{"compound": "MgVI4", "space_group": "R-3m", "system": "+3.6% uniaxial strain along [11-20]", "method": "DFT-LDA", "remark": "without LO-TO splitting", "highest-frequency Γ mode without LO–TO splitting [cm⁻¹]": 298}
{"compound": "Lu4SiGe3O14", "space_group": "R-3m", "method": "MACE-MPA-0 (machine-learned potential)", "remark": "without LO-TO splitting", "highest-frequency Γ mode without LO–TO splitting [cm⁻¹]": 753}
{"compound": "CsBrF2", "space_group": "R-3m", "system": "+0.75% biaxial strain in the (0001) plane", "method": "r2SCAN meta-GGA", "remark": "without LO-TO splitting", "highest-frequency Γ mode without LO–TO splitting [cm⁻¹]": 450}
{"compound": "tungsten diboride", "space_group": "R-3m", "method": "DFT (PBEsol)", "remark": "without LO-TO splitting", "highest-frequency Γ mode without LO–TO splitting [cm⁻¹]": 923}
{"compound": "ferroelectric lithium metatantalate", "method": "r2SCAN+D3(BJ)-ATM", "remark": "without LO-TO splitting", "highest-frequency Γ mode without LO–TO splitting [cm⁻¹]": 921}
{"compound": "W3S8O", "space_group": "Cmmm", "system": "at 4 GPa", "method": "MACE-MPA-0 (machine-learned potential)", "remark": "without LO-TO splitting", "highest-frequency Γ mode without LO–TO splitting [cm⁻¹]": 481}
{"compound": "LaCo2Al2B", "space_group": "P4/mmm", "method": "DFT (PBEsol)", "remark": "without LO-TO splitting", "highest-frequency Γ mode without LO–TO splitting [cm⁻¹]": 580}
{"compound": "lanthanum oxytelluride", "space_group": "P-3m1", "method": "MACE-MPA-0 (machine-learned potential)", "remark": "without LO-TO splitting", "highest-frequency Γ mode without LO–TO splitting [cm⁻¹]": 329}